Simulation summary

Crystal & Symmetry & System & Theory & out-of-plane strain normal to (0001) [%] \\
\hline
rhombohedral PtTe & R-3m, no. 166 & -0.8% biaxial strain in the (0001) plane & r2SCAN+D3(BJ) & 1.074 \\